Cs2CN2 (space group Immm) by r²SCAN+rVV10 → Cs 5p electron count per atom (filled states) 5.9, centroid of the occupied Cs 5p PDOS (E_VBM = 0) -8.42 eV, C 2p electron count per atom (filled states) 2.1, centroid of the occupied C 2p PDOS (E_VBM = 0) -4.29 eV, N 2p electron count per atom (filled states) 4.1, centroid of the occupied N 2p PDOS (E_VBM = 0) -2.48 eV
Sc6AsTe3Se2 (space group C2/m) by r²SCAN → Sc 3d electron count per atom (filled states) 1.9, centre of gravity of the occupied Sc 3d states with respect to the Fermi energy -2.88 eV, As 4s electron count per atom (filled states) 1.5, centre of gravity of the occupied As 4s states with respect to the Fermi energy -11.87 eV, As 4p electron count per atom (filled states) 4.1, centre of gravity of the occupied As 4p states with respect to the Fermi energy -3.76 eV
Al3Nb2Ti4C3 (space group C2/c) by r²SCAN → Ti 3d electron count per atom (filled states) 2.8, centre of gravity of the occupied Ti 3d states with respect to the Fermi energy -2.29 eV, Nb 4d electron count per atom (filled states) 4.1, centre of gravity of the occupied Nb 4d states with respect to the Fermi energy -2.93 eV, Al 3p electron count per atom (filled states) 2.3, centre of gravity of the occupied Al 3p states with respect to the Fermi energy -2.66 eV
SnZnBa (space group P6_3/mmc) by r²SCAN → Ba 5p electron count per atom (filled states) 6.0, centre of gravity of the occupied Ba 5p states with respect to the Fermi energy -13.98 eV, Zn 3d electron count per atom (filled states) 10, centre of gravity of the occupied Zn 3d states with respect to the Fermi energy -7.48 eV, Sn 5s electron count per atom (filled states) 1.7, centre of gravity of the occupied Sn 5s states with respect to the Fermi energy -7.18 eV
Zn3PtIr2Y2La (space group Amm2) by r²SCAN → La 5d electron count per atom (filled states) 2.5, centre of gravity of the occupied La 5d states with respect to the Fermi energy -2.84 eV, La 4f electron count per atom (filled states) 0.2, centre of gravity of the occupied La 4f states with respect to the Fermi energy -1.98 eV, Y 4d electron count per atom (filled states) 2.2, centre of gravity of the occupied Y 4d states with respect to the Fermi energy -2.76 eV
Mn2Y2B2C (space group C2/m) by r²SCAN → Y 4d electron count per atom (filled states) 2.0, Mn 3d electron count per atom (filled states) 5.7, centre of gravity of the occupied Mn 3d states with respect to the Fermi energy -2.62 eV, B 2p electron count per atom (filled states) 2.6, centre of gravity of the occupied B 2p states with respect to the Fermi energy -2.58 eV, C 2p electron count per atom (filled states) 3.3
ScYCs2Te4 (space group P2/m) by r²SCAN+rVV10 → Cs 5p electron count per atom (filled states) 6.0, centroid of the occupied Cs 5p PDOS (E_VBM = 0) -8.97 eV, Y 4d electron count per atom (filled states) 1.8, Sc 3d electron count per atom (filled states) 1.6, Te 5s electron count per atom (filled states) 1.8, centroid of the occupied Te 5s PDOS (E_VBM = 0) -10.35 eV
CdCa4F10 (space group R-3m) by r²SCAN → Cd 4d electron count per atom (filled states) 10, centroid of the occupied Cd 4d PDOS (E_VBM = 0) -4.43 eV, F 2p electron count per atom (filled states) 5.8, centroid of the occupied F 2p PDOS (E_VBM = 0) -1.38 eV
CsSO3F (cesium fluorosulfate) (space group P2_1/c) by r²SCAN → Cs 5p electron count per atom (filled states) 6.0, centroid of the occupied Cs 5p PDOS (E_VBM = 0) -5.30 eV, S 3p electron count per atom (filled states) 1.3, centroid of the occupied S 3p PDOS (E_VBM = 0) -5.80 eV, O 2p electron count per atom (filled states) 4.9, centroid of the occupied O 2p PDOS (E_VBM = 0) -2.45 eV
WCs2Cl4F2 (space group C2/m) by r²SCAN+U+rVV10 → Cs 5p electron count per atom (filled states) 6.0, centroid of the occupied Cs 5p PDOS (E_VBM = 0) -7.31 eV, W 5d electron count per atom (filled states) 3.6, centroid of the occupied W 5d PDOS (E_VBM = 0) -3.67 eV, Cl 3p electron count per atom (filled states) 5.5, centroid of the occupied Cl 3p PDOS (E_VBM = 0) -2.78 eV
C17H17N3Zn (space group C2/c) by r²SCAN+rVV10 → C 2p electron count per atom (filled states) 2.8, centroid of the occupied C 2p PDOS (E_VBM = 0) -5.32 eV
C8H15N3O3S (space group P-1) by r²SCAN+rVV10 → C 2p electron count per atom (filled states) 2.9, centroid of the occupied C 2p PDOS (E_VBM = 0) -4.98 eV, H 1s electron count per atom (filled states) 0.7, centroid of the occupied H 1s PDOS (E_VBM = 0) -5.51 eV, O 2p electron count per atom (filled states) 4.5, centroid of the occupied O 2p PDOS (E_VBM = 0) -3.70 eV
NiPTe (space group Pmn2_1) by r²SCAN → P 3p electron count per atom (filled states) 3.6, centre of gravity of the occupied P 3p states with respect to the Fermi energy -4.06 eV, Ni 3d electron count per atom (filled states) 8.8, centre of gravity of the occupied Ni 3d states with respect to the Fermi energy -2.76 eV, Te 5s electron count per atom (filled states) 1.9, centre of gravity of the occupied Te 5s states with respect to the Fermi energy -12.22 eV
Mg3Rh2Ag (space group Cmmm) by r²SCAN → Rh 4d electron count per atom (filled states) 8.9, centre of gravity of the occupied Rh 4d states with respect to the Fermi energy -1.94 eV, Ag 4d electron count per atom (filled states) 9.9, centre of gravity of the occupied Ag 4d states with respect to the Fermi energy -5.55 eV
PtPd6Sr3B2 (space group R-3m) by r²SCAN → Pd 4d electron count per atom (filled states) 9.3, centre of gravity of the occupied Pd 4d states with respect to the Fermi energy -3.54 eV, Pt 5d electron count per atom (filled states) 9.3, centre of gravity of the occupied Pt 5d states with respect to the Fermi energy -2.64 eV, B 2p electron count per atom (filled states) 2.4, centre of gravity of the occupied B 2p states with respect to the Fermi energy -4.43 eV
In3Au4La (space group R-3m) by r²SCAN → La 5d electron count per atom (filled states) 2.1, centre of gravity of the occupied La 5d states with respect to the Fermi energy -2.61 eV, La 4f electron count per atom (filled states) 0.2, centre of gravity of the occupied La 4f states with respect to the Fermi energy -2.20 eV, Au 5d electron count per atom (filled states) 9.6, centre of gravity of the occupied Au 5d states with respect to the Fermi energy -4.85 eV
KNb3O12Te2 (space group Pbcm) by r²SCAN → K 3p electron count per atom (filled states) 6.0, centroid of the occupied K 3p PDOS (E_VBM = 0) -11.47 eV, Nb 4d electron count per atom (filled states) 2.5, centroid of the occupied Nb 4d PDOS (E_VBM = 0) -3.53 eV, Te 5s electron count per atom (filled states) 1.3, centroid of the occupied Te 5s PDOS (E_VBM = 0) -7.67 eV
Cm2AsSe (space group R-3m) by r²SCAN+rVV10 → per-atom curium 6d orbital population (occupied states) 2.1, per-atom curium 5f orbital population (occupied states) 7.1, Cm 5f band centre vs. EF (occupied states) -4.03 eV, As 4s electron count per atom (filled states) 1.4, centre of gravity of the occupied As 4s states with respect to the Fermi energy -11.11 eV, As 4p electron count per atom (filled states) 3.7
tetragonal ErLiO2 by r²SCAN → Er 5d electron count per atom (filled states) 1.3, centroid of the occupied Er 5d PDOS (E_VBM = 0) -2.17 eV, O 2p electron count per atom (filled states) 5.0, centroid of the occupied O 2p PDOS (E_VBM = 0) -1.51 eV
KAu(N3)4 (space group C2/c) by r²SCAN → K 3p electron count per atom (filled states) 6.0, centroid of the occupied K 3p PDOS (E_VBM = 0) -11.89 eV, Au 5d electron count per atom (filled states) 9.1, centroid of the occupied Au 5d PDOS (E_VBM = 0) -4.00 eV, N 2p electron count per atom (filled states) 3.2, centroid of the occupied N 2p PDOS (E_VBM = 0) -4.66 eV
RuScSb2 (space group P4/nmm) by r²SCAN → Sc 3d electron count per atom (filled states) 1.8, centre of gravity of the occupied Sc 3d states with respect to the Fermi energy -2.27 eV, Ru 4d electron count per atom (filled states) 7.6, centre of gravity of the occupied Ru 4d states with respect to the Fermi energy -2.40 eV, Sb 5s electron count per atom (filled states) 1.6, centre of gravity of the occupied Sb 5s states with respect to the Fermi energy -9.69 eV
SnAuMgLi (space group F-43m) by r²SCAN → Au 5d electron count per atom (filled states) 9.7, centre of gravity of the occupied Au 5d states with respect to the Fermi energy -6.05 eV, Sn 5s electron count per atom (filled states) 1.6, centre of gravity of the occupied Sn 5s states with respect to the Fermi energy -8.50 eV, Sn 5p electron count per atom (filled states) 3.9, centre of gravity of the occupied Sn 5p states with respect to the Fermi energy -3.82 eV
Hg3GeS2F6 (space group P-3m1) by r²SCAN+rVV10 → S 3p electron count per atom (filled states) 4.6, centroid of the occupied S 3p PDOS (E_VBM = 0) -1.64 eV, F 2p electron count per atom (filled states) 5.7, centroid of the occupied F 2p PDOS (E_VBM = 0) -1.83 eV
In2PtY6 (space group P-62m) by r²SCAN → Y 4d electron count per atom (filled states) 2.0, centre of gravity of the occupied Y 4d states with respect to the Fermi energy -1.48 eV, Pt 5d electron count per atom (filled states) 8.9, centre of gravity of the occupied Pt 5d states with respect to the Fermi energy -3.66 eV, In 5s electron count per atom (filled states) 1.2, centre of gravity of the occupied In 5s states with respect to the Fermi energy -5.51 eV